With rev-vdW-DF2, we obtain for ThIBr (P63/mmc) a theoretical density of 7.39 g/cm3, a formation energy ΔE_cp relative to the most competing phases of 21 meV/atom and a total DOS at the Fermi energy of 0.37 per eV per atom. Calculations on tetragonal SrCd₄O₅ (I4/m) with DFT-r2SCAN yield a theoretical density of 7.44 g/cm3, a formation energy ΔE_cp relative to the most competing phases of 6 meV/atom and a cohesive energy E_c of 3.63 eV atom⁻¹. Calculations on orthorhombic RbLi₃Cl₄ (Pmmm) with r2SCAN+rVV10 yield a theoretical density of 2.45 g/cm3, a formation energy ΔE_cp relative to the most competing phases of 45 meV/atom and a cohesive energy E_c of 3.49 eV atom⁻¹. Calculations on Hf4Nb3Pt (Im-3m) with DFT-r2SCAN yield a theoretical density of 12.86 g/cm3, a cohesive energy E_c of 6.50 eV atom⁻¹ and a total DOS at the Fermi energy of 1.43 per eV per atom.